Calculated properties

Calculations on the reaction MoBr4* + H* → MoBr3* + HBr* on Si-terminated Mo5Si3(110) with rev-vdW-DF2 (remark: this method puts whole depositions too far uphill) yield an energy of reaction with all species adsorbed separately of -0.19 eV. With RPBE//rev-vdW-DF2, we obtain for the reaction (Cp)* → cyclo[CCHCHCHCH]* + H* on Mo/Si-terminated tetragonal MoSi2(110) (remark: not checked against measurements) an energy of reaction with all species adsorbed separately of 0.02 eV. With RPBE//r2SCAN+rVV10, we obtain for the etch step (*N)2SiF2 + H2O(g) → (*N)SiF2(OH) + *NH (H2O breaking the Si-N back bond; once the site has reacted with 1 HF; the site also has a dative bond to *NH2) on (0001)-oriented β-Si3N4 capped with F and NH at respective areal densities of 6.0 and 6.0 per nm² (1.50 nm² cell) (remark: not checked against measurements; other bonds change too) a product energy relative to the separated reactants of -0.98 eV and a ΔE_r for the best of the sites examined (separated reactants to product) of -1.19 eV. With rev-vdW-DF2 on r2SCAN+rVV10 geometries, we obtain for the reaction Si-O + HF → Si-F + H-O of one molecule with one Si-O bond in Na2Si2O5 (amorphous) (at one 1.64 Å bond picked as typical, with the attacked Si bonded to 4 O, and the leaving O to 2 Si at an angle of 130° to the bond) (remark: the same calculation in r2SCAN+rVV10 missed its lab check on reaction energies; a learned potential made the glass; other bonds change too; the search is unsure in glasses with a metal) an energy of the product minus that of the free molecule plus the empty glass of 0.21 eV. With HSE06-D3(BJ)//r2SCAN+rVV10, we obtain for the ligand transfer F* + AlCl(CH3)2 → CH3* + AlFCl(CH3), which hands CH3 to a top Ga atom (originally bonded to 3 F and 2 O; already with 2 CH3 in place of as many F; already 2.8 Å from its original site) on fluorine-passivated β-Ga2O3(010) with 11.6 fluorine atoms per nm² (1.37 nm² cell) (remark: not checked against measurements; other bonds change too; the surface is metastable, as it has a lower form) a reaction energy at infinite separation of both reactants and products of -0.43 eV. With rev-vdW-DF2//r2SCAN+rVV10, we obtain for the ligand transfer F* + Ga(NMe2)3 → NMe2* + GaF(NMe2)2, which hands NMe2 to a top In atom (originally bonded to 3 O and 3 F) on fluorinated (111) facet of bixbyite In2O3 carrying 3.4 F per square nanometre (1.78 nm² cell) (remark: not checked against measurements; its electronic state is in doubt; the product has a lower form) a reaction energy at infinite separation of both reactants and products of 1.01 eV and a product desorption energy of 1.83 eV. With ωB97M-V//r2SCAN+rVV10, we obtain for the etch step (*CH2)2(*O)SiF + HF(g) + NH3(g) → (*CH2)(*O)SiF2 + *CH3 + NH3(g) (HF breaking the Si-C back bond, with NH3 as the proton's relay; CH2 in place of two of the site's O neighbours) on α-cristobalite SiO2(101) with 4.9 single silanols per nm² (1.63 nm² cell) (remark: not checked against measurements) a reaction energy at infinite separation of both reactants and products of -0.97 eV, an energy of the adsorbed product state with respect to the separated reactants of -1.17 eV and a product desorption energy of 0.20 eV. With optB88-vdW//rev-vdW-DF2, we obtain for the elementary step Al(CH3)2Cl* → Al(CH3)2* + Cl* on NiAl(110) (Al/Ni termination, CH3 precoverage 7.5 nm⁻²) (0.94 nm² cell) (remark: this method puts whole depositions too far uphill; an adsorbed state may be short-lived; the layer rearranges into a higher form than its reference, and a lower one may exist; the layer has a lower arrangement that the search missed) an energy of reaction with all species adsorbed separately of 0.05 eV. With r2SCAN on r2SCAN+rVV10 geometries, we obtain for the reaction B-C + HBr → B-Br + H-C of one molecule with one B-C bond in SiBCN (amorphous, 8 at% H, model formula Si28B24N54C8H10) (at one 1.61 Å bond picked for a low transition state and for a low product, with the attacked B bonded to 2 N and 1 C, and the leaving C to 4 B at angles of 109°, 111° and 118° to the bond) (remark: the same calculation in r2SCAN+rVV10 missed its lab check on reaction energies; the glass is a bond-switching model; this glass's gap and easiest reactions may be those of defects) an energy of the product minus that of the free molecule plus the empty glass of -1.07 eV. Calculations on the reaction Ir(acac)3* + H* → Ir(acac)2* + Hacac* on Ir(100) (Hacac: acetylacetone (enol), acac: acetylacetonate) with rev-vdW-DF2 (remark: this method puts whole depositions too far uphill) yield an energy of reaction with all species adsorbed separately of -2.20 eV. Calculations on Al(CH3)2* → Al(CH3)* + CH3* on the Al/Cu-terminated η2-CuAl(001) surface, indexed with b < c < a with rev-vdW-DF2 (remark: this method puts whole depositions too far uphill) yield an energy of reaction with all species adsorbed separately of -0.18 eV. With rev-vdW-DF2, we obtain for NH2* + O* → NH* + OH* on the Si-terminated (021) surface of ZrSi2, indexed with axes c < a < b (remark: not checked against measurements) an energy of reaction with all species adsorbed separately of 0.52 eV. With RPBE//rev-vdW-DF2, we obtain for the reaction RuCl(CO)3* + AlH3Cl* → RuHCl(CO)3* + AlH2Cl* on the Al/Ru-terminated RuAl(110) surface (remark: this method puts whole depositions too far uphill) an energy of reaction with all species adsorbed separately of -0.52 eV. With r2SCAN+rVV10//rev-vdW-DF2, we obtain for the surface reaction BHF_ads → BH_ads + F_ads on single-crystal Pt(111) (remark: not checked against measurements) an energy of reaction with all species adsorbed separately of 0.90 eV. Calculations on the ligand transfer F* + HCOOH → HCOO* + HF, which hands HCOO to a top Li atom (originally bonded to 5 F) on LiF(100) (1.18 nm² cell) with RPBE//r2SCAN+rVV10 (remark: not checked against measurements; the ligand ends on another atom) yield a reaction energy at infinite separation of both reactants and products of 0.84 eV. Calculations on the dissociation of adsorbed HCOOH into adsorbed CHOH and O on F-precovered Mo(321) (10.8 F atoms per nm²) (1.11 nm² cell) with RPBE//rev-vdW-DF2 (remark: not checked against measurements) yield an energy of reaction with all species adsorbed separately of -0.15 eV.